Calculated properties

The reaction [C4H8O]H* + HfCl4 → [C4H8O]HfCl3* + HCl at a full inhibitor layer of butanal (bound by butanal + H* → C4H9O*; 3.0 per nm²), less one molecule per cell, on hydroxylated monoclinic ZrO2(-111), with 4.5 bridging OH per nm² (1.33 nm² cell, gas at 10 Pa) was studied in transition-state theory on HSE06-D3(BJ)//r²SCAN+rVV10 (remark: not checked against measurements; an unconfirmed saddle; with estimated vibrations), where its common logarithm of the net per-site reaction rate in s⁻¹ at 150 °C, competition from other reactions ignored equals -18.8, its common logarithm of the net per-site reaction rate in s⁻¹ at 250 °C, competition from other reactions ignored equals -12.7 and its common logarithm of the net per-site reaction rate in s⁻¹ at 350 °C, competition from other reactions ignored equals -8.6.